First-principles data

compound & case & functional & remark & result \\
\hline
β-Ga2O3 (C2/m) with V on 8.33% of the Ga sites (3.2×10²¹ cm⁻³) & periodic array of neutral dopants, site beside 6 O, at the undoped r2SCAN lattice, no spin-orbit coupling & TASK on r²SCAN geometries & not checked against measurements & theoretical undoped host band gap 4.060 eV \\
selenium-doped In2O3 (Ia-3) containing 9.5×10²⁰ cm⁻³ of substitutional Se_O (2.08% of that sublattice) & periodic neutral impurities, r2SCAN lattice of the undoped host, spin-orbit coupling neglected & TASK on r²SCAN geometries & not checked against measurements & theoretical undoped host band gap 2.672 eV \\
BAs (F-43m) at a substitutional Cd doping level of 5.7×10²⁰ cm⁻³ (B-site dopant fraction x = 1.56%) & periodic neutral impurities, r2SCAN lattice of the undoped host, spin-orbit coupling neglected & HSE06 on r²SCAN geometries & not checked against measurements & theoretical undoped host band gap 1.821 eV \\
Cl-substituted anatase TiO2 (I41/amd) ([Cl] = 4.6×10²⁰ cm⁻³, 0.781% of O sites) & neutral dopants repeated periodically, r2SCAN lattice constants of the undoped host, site symmetry m (Cs), SOC neglected & DFT-r2SCAN & not checked against measurements & theoretical undoped host band gap 2.548 eV \\
ZnTe (F-43m) at a substitutional As doping level of 5.6×10²⁰ cm⁻³ (Te-site dopant fraction x = 3.12%) & periodically arranged neutral impurities, cell dimensions from r2SCAN+rVV10 for the undoped crystal, no spin-orbit interaction & TASK on r²SCAN geometries & not checked against measurements & theoretical undoped host band gap 2.639 eV \\
GaP (F-43m) at a substitutional Te doping level of 7.7×10²⁰ cm⁻³ (P-site dopant fraction x = 3.12%) & periodic neutral impurities, r2SCAN lattice of the undoped host, spin-orbit coupling neglected & LAK on r²SCAN geometries & not checked against measurements & theoretical undoped host band gap 2.245 eV \\
ZnSe (F-43m) at a substitutional N doping level of 6.9×10²⁰ cm⁻³ (Se-site dopant fraction x = 3.12%) & periodic neutral impurities, r2SCAN lattice of the undoped host, spin-orbit coupling neglected & LAK on r²SCAN geometries & not checked against measurements & theoretical undoped host band gap 2.323 eV \\
Zr-substituted anatase TiO2 (I41/amd) ([Zr] = 4.6×10²⁰ cm⁻³, 1.56% of Ti sites) & periodic neutral impurities, r2SCAN lattice of the undoped host, spin-orbit coupling neglected & LAK on r²SCAN geometries & not checked against measurements & theoretical undoped host band gap 2.740 eV; theoretical HOMO–LUMO gap of the doped supercell over the sampled k-points 2.754 eV \\
cubic ZnS (F-43m) with Cl/(Cl+S) = 6.25% (1.6×10²¹ cm⁻³) & periodic neutral impurities, r2SCAN lattice of the undoped host, spin-orbit coupling neglected & TASK on r²SCAN geometries & not checked against measurements & theoretical undoped host band gap 3.814 eV \\
InGaZnO4 (R3m) with Ta on 11.1% of the Zn sites (1.4×10²¹ cm⁻³) & crystal with Ga and Zn in separate layers, periodic array of neutral dopants, at the undoped r2SCAN lattice, site symmetry m, no spin-orbit coupling & LAK on r²SCAN geometries & not checked against measurements & theoretical undoped host band gap 1.981 eV \\
2H-MoSe2 (P63/mmc) containing 2.0×10²¹ cm⁻³ substitutional Te_Se defects (6.25% of Se sites) & ordered uncharged dopants in a bulk layered crystal, r2SCAN+rVV10-optimized lattice of the undoped material, spin-orbit effects ignored & LAK on r²SCAN+rVV10 geometries & not checked against measurements & theoretical undoped host band gap 1.062 eV; theoretical HOMO–LUMO gap of the doped supercell over the sampled k-points 1.005 eV \\
ZnSe (F-43m) at a substitutional I doping level of 3.4×10²⁰ cm⁻³ (Se-site dopant fraction x = 1.56%) & periodic neutral impurities, r2SCAN lattice of the undoped host, spin-orbit coupling neglected & TASK on r²SCAN geometries & not checked against measurements & theoretical undoped host band gap 2.810 eV \\
heavily zinc-doped AlP (F-43m, 1.5×10²¹ dopant atoms/cm³ on 6.25% of the aluminum sites) & periodic neutral impurities, r2SCAN lattice of the undoped host, spin-orbit coupling neglected & DFT-r2SCAN & not checked against measurements & theoretical undoped host band gap 1.933 eV \\
cubic BN (F-43m) with C on 3.12% of the B sites (2.7×10²¹ cm⁻³) & periodic array of neutral dopants, at the undoped r2SCAN lattice, site symmetry 3m, no spin-orbit coupling & TASK on r²SCAN geometries & not checked against measurements & theoretical undoped host band gap 5.444 eV; theoretical HOMO–LUMO gap of the doped supercell over the sampled k-points 1.186 eV \\
BP (F-43m) at a substitutional Cd doping level of 6.7×10²⁰ cm⁻³ (B-site dopant fraction x = 1.56%) & periodic neutral impurities, r2SCAN lattice of the undoped host, spin-orbit coupling neglected & TASK on r²SCAN geometries & not checked against measurements & theoretical undoped host band gap 1.479 eV \\
2H-MoS2 (P63/mmc) containing 2.3×10²¹ cm⁻³ substitutional Cl_S defects (6.25% of S sites) & bulk layered, fixed cell of the undoped crystal (r2SCAN+rVV10), periodic neutral dopants, 3m site, SOC excluded & r²SCAN on r²SCAN+rVV10 geometries & not checked against measurements & theoretical undoped host band gap 1.030 eV \\
SiGe (F-43m) with V on 3.12% of the Si sites (7.3×10²⁰ cm⁻³) & ordered alloy, periodic array of neutral dopants, at the undoped r2SCAN lattice, no spin-orbit coupling & LAK on r²SCAN geometries & not checked against measurements & theoretical undoped host band gap 1.112 eV \\
CdTe (F-43m) at a substitutional Cl doping level of 2.3×10²⁰ cm⁻³ (Te-site dopant fraction x = 1.56%) & periodically arranged neutral impurities, cell dimensions from r2SCAN+rVV10 for the undoped crystal, no spin-orbit interaction & TASK on r²SCAN geometries & not checked against measurements & theoretical undoped host band gap 1.981 eV \\
α-Ga2O3 (R-3c) with W on 6.25% of the Ga sites (2.6×10²¹ cm⁻³) & periodic array of neutral dopants, at the undoped r2SCAN lattice, no spin-orbit coupling & DFT-r2SCAN & not checked against measurements & theoretical undoped host band gap 3.513 eV; theoretical HOMO–LUMO gap of the doped supercell over the sampled k-points 0.046 eV \\
MgZnO2(Pmc21):Nb_Zn 12.5%, 2.6×10²¹ cm⁻³ & ordered alloy, neutral dopant supercell, cell not relaxed after doping (undoped r2SCAN lattice), m site, no spin-orbit & HSE06 on r²SCAN geometries & not checked against measurements & theoretical undoped host band gap 3.845 eV \\
c-Ge (Fd-3m) at a substitutional Ti doping level of 6.8×10²⁰ cm⁻³ (atomic fraction 1.56%) & periodic dopants in the neutral charge state, undoped r2SCAN lattice vectors, spin-orbit effects omitted, bottom of the conduction band taken at L & HSE06 on r²SCAN geometries & not checked against measurements; the band edge that is followed isn't the host's outermost in this method & theoretical undoped host band gap 0.734 eV \\
GaAlAs2 in the P-4m2 structure with 6.25% O occupancy of the As sublattice (1.4×10²¹ cm⁻³) & ordered alloy, periodic array of neutral dopants, at the undoped r2SCAN lattice, site symmetry mm2, no spin-orbit coupling & DFT-r2SCAN & not checked against measurements & theoretical undoped host band gap 1.448 eV \\
P42/mnm phase of SnO2 containing 1.1×10²¹ selenium atoms per cm³ in place of 4.17% of its tin atoms & periodic neutral impurities, r2SCAN lattice of the undoped host, spin-orbit coupling neglected & HSE06 on r²SCAN geometries & not checked against measurements & theoretical undoped host band gap 2.828 eV; theoretical HOMO–LUMO gap of the doped supercell over the sampled k-points 2.299 eV \\
crystalline Si3Ge (P-4m2) with 1.9×10²⁰ cm⁻³ of Bi impurities at 0.521% Si-site occupancy & chemically ordered alloy, supercell of neutral dopants, mm2 dopant site with 2 Si and 2 Ge nearest neighbors, lattice constants from undoped r2SCAN, SOC not included & TASK on r²SCAN geometries & not checked against measurements & theoretical undoped host band gap 0.757 eV \\
O-substituted 4H-SiC (P63mc, 6.25% of Si atoms replaced, dopant density 3.0×10²¹ cm⁻³) & ordered neutral k-site dopants, 4 C neighbors, undoped-host lattice (r2SCAN), site sym. m, w/o SOC & LAK on r²SCAN geometries & not checked against measurements & theoretical undoped host band gap 3.008 eV \\